{"compound": "NbC", "space_group": "Fm-3m", "system": "Ca migration by the vacancy mechanism, on Nb's site, paired with a vacancy of Nb", "method": "r2SCAN meta-GGA", "Bader atomic charge of calcium in the transition-state configuration [e]": 1.29, "local magnetic moment on Ca in the transition state [μ_B]": 0, "transition-state relaxation volume [Å^3]": 11.1, "minimum Ca-C distance at the transition state [Å]": 2.32}
{"compound": "Al3Sc", "space_group": "Pm-3m", "system": "Ca replacing Al (CaAl)", "method": "r2SCAN meta-GGA", "partial charge on calcium from Bader analysis [e]": 1.10, "magnetic moment on the Ca atom [μ_B]": 0, "V_rel [Å^3]": 18.4, "closest Ca-Al contact [Å]": 2.98, "closest Ca-Sc contact [Å]": 3.00}
{"compound": "monoclinic Ga2O3", "system": "Ca–vacancy complex (CaGa–VO), charge +1, on the Ga site with 4 O at 1.84 to 1.87 Å, the O site with 3 Ga at 1.84 to 1.94 Å and the Ga site with 6 O at 1.94 to 2.07 Å, atom: Ca with 5 O at 2.15 to 2.40 Å, part of the defect", "method": "r2SCAN meta-GGA", "ground-state q_Bader(Ca) [e]": 1.58}
{"compound": "Nb2N", "space_group": "P-31m", "system": "Ca migration by the vacancy mechanism, on Nb's site, paired with a vacancy of Nb", "method": "r2SCAN meta-GGA", "calcium Bader net charge in the minimum-energy state [e]": 1.21, "magnetic moment of the calcium atom in the minimum-energy configuration [μ_B]": 0, "relaxation volume in the lowest-energy state [Å^3]": 0.6, "closest Ca-N contact in the lowest-energy structure [Å]": 2.28}
{"compound": "amorphous Si2N2O with one added Ca atom", "system": "defect charge +2, energetically preferred site of each cell, arithmetic mean over cells", "method": "r2SCAN meta-GGA", "remark": "a learned potential made the glass; the guest binds to a flaw of the glass in some cells", "atoms-in-molecules (AIM) charge on Ca [e]": 1.65, "N↑ − N↓ [μ_B]": 0.0}
{"compound": "PtAl2", "space_group": "Fm-3m", "system": "vacancy-assisted Ca migration, occupying the Al lattice site, associated with a missing Al atom", "method": "r2SCAN meta-GGA", "Bader atomic charge of calcium in the transition-state configuration [e]": 1.34, "local magnetic moment on Ca in the transition state [μ_B]": 0, "transition-state relaxation volume [Å^3]": 9.1, "minimum Ca-Pt distance at the transition state [Å]": 2.68, "minimum Ca-Al distance at the transition state [Å]": 3.08}
{"compound": "one Ca atom on free-standing monolayer 1H-MoS2 with O substituting both S atoms of one column", "system": "at its final position after adsorption", "method": "r²SCAN+rVV10", "atoms-in-molecules (AIM) charge on Ca [e]": 1.58, "shortest calcium–oxygen distance [Å]": 2.09, "shortest calcium–sulfur distance [Å]": 2.69, "shortest calcium–molybdenum distance [Å]": 3.35}